DFT results

We ran r²SCAN+rVV10 on cubic AlSb(110) covered by cubic Co₂FeSi(110) and found that its shortest nearest-neighbour distance across the interface is 2.38 Å and its interface dipole is 0.78 eV. When Pna21 ZnSiN2(010) on I-43d Sc4C3(100) is calculated with r²SCAN+rVV10 with HSE06 band edges, the valence band offset (film relative to the substrate) is -2.96 eV and the conduction band offset (film relative to the substrate) is 0.95 eV. We ran r²SCAN+rVV10 on P6/mmm SrAg5(11-21) on Pmc21 AlInN2(010) [wurtzite (10-10)] and found that its shortest nearest-neighbour distance across the interface is 2.20 Å and its interface dipole is -0.91 eV. When ReSi on a Si(111) substrate, with segregated La is calculated with DFT-r2SCAN, the interfacial energy γ is 0.38 J/m2. We ran DFT-r2SCAN on Au₂Ga on an AlAs(110) substrate and found that its interfacial energy γ is 0.46 J/m2. When As in place of Si at the interface of IrSi(001) on Si(111) (1.3×10¹⁴ per cm²) is calculated with DFT-HSE06 (remark: the contact is strongly strained; an idealized interface; the same calculation in r2SCAN failed its lab check), the segregation energy relative to bulk silicon is -0.84 eV, the E_seg (relative to bulk IrSi) is -0.89 eV and the solute partitioning energy from silicon into IrSi is 0.05 eV. When interfacial F interstitial, NiSi(212) on Si(001) (2D concentration of 1.69×10¹⁴ atoms per cm²) is calculated with DFT-HSE06 (remark: another sort of site lies lower; a lone dopant may differ; an idealized interface; the same calculation in r2SCAN failed its lab check), the electron Schottky barrier height is 0.87 eV and the p-type Schottky barrier height is 0.28 eV. We ran HSE06 + spin-orbit coupling on Al0.0625Ga0.9375As0.875P0.125/GaAs on GaAs(001) and found that its conduction band offset (second layer relative to the first layer) is -0.082 eV, its valence band offset (first layer relative to the second layer) is -0.071 eV, its calculated band gap Eg of the first layer is 1.456 eV and its calculated band gap Eg of the second layer is 1.304 eV. When orthorhombic FeP₂(101) covered by tetragonal CdSnP₂(100) is calculated with r²SCAN+rVV10, the W_sep is 1.76 J/m2, the shortest nearest-neighbour distance across the interface is 2.13 Å and the interface dipole is -0.05 eV. We ran DFT-r2SCAN on Mo on AlGaAs2(110) and found that its interfacial energy γ is 1.38 J/m2. When trigonal Mg₄Nb₂O₉(0001) covered by orthorhombic YGe(010) is calculated with r²SCAN+rVV10 (remark: this method failed a lab check: work of separation), the W_sep is 1.44 J/m2. When cubic YH₂(110) on an orthorhombic CaTiO₃(100) substrate is calculated with r²SCAN+rVV10 with HSE06 band edges (remark: this method failed a lab check: a barrier's change between two metals on one substrate), the Schottky barrier Φn is 0.16 eV and the Schottky barrier Φp is 3.77 eV.